| Crystal | System | Functional | Result |
|---|---|---|---|
| Se–Ag pair (neutral atoms, isolated) | lowest state found, positive when the dipole vector (− to +) points toward Ag | scalar-relativistic r2SCAN | dipole moment at a separation of 0.7 Å -0.18 D; dipole moment at a separation of 0.8 Å -1.43 D; dipole moment at a separation of 0.9 Å -0.66 D; dipole moment at a separation of 1 Å 0.14 D; dipole moment at a separation of 1.1 Å 0.80 D; dipole moment at a separation of 1.2 Å 0.41 D |
| gaseous Sc(MeCp)3 | - | ωB97X-D3(BJ) | dipole moment μ 0.89 D |
| gaseous TeH(NCO) | - | PBE0-D3(BJ) | electric dipole moment 2.76 D; HOMO level -6.63 eV; calculated HOMO–LUMO gap 4.38 eV; zero-point energy (ZPE) 51.3 kJ mol⁻¹; standard entropy S° at 298 K 314 J/(mol K); harmonic wavenumber of the strongest infrared band 2345 cm^-1 |
| Co–Pd pair (neutral atoms, isolated) | lowest state found, positive when the dipole vector (− to +) points toward Pd | scalar-relativistic r2SCAN | dipole moment at a separation of 0.7 Å 0.42 D; dipole moment at a separation of 0.8 Å 0.44 D; dipole moment at a separation of 0.9 Å 0.56 D; dipole moment at a separation of 1 Å 0.75 D; dipole moment at a separation of 1.1 Å 0.66 D; dipole moment at a separation of 1.2 Å 0.23 D |
| Zn–Ag pair (neutral atoms, isolated) | lowest state found, positive when the dipole vector (− to +) points toward Ag | scalar-relativistic r2SCAN | dipole moment at a separation of 0.7 Å -1.24 D; dipole moment at a separation of 0.8 Å -0.91 D; dipole moment at a separation of 0.9 Å -0.11 D; dipole moment at a separation of 1 Å 0.25 D; dipole moment at a separation of 1.1 Å -0.06 D; dipole moment at a separation of 1.2 Å -0.45 D |
| gaseous W(OSiH2OSiH2OH)Cl4 | - | ωB97X-D3(BJ) | dipole moment μ 5.11 D |
| gaseous HfCl2Br | name: bromodichlorohafnium | ωB97M-V without VV10//ωB97X-D3(BJ) | μ 0.08 D |
| gaseous Cd(OH)2 | name: dihydroxocadmium | ωB97M-V without VV10//ωB97X-D3(BJ) | μ 1.74 D |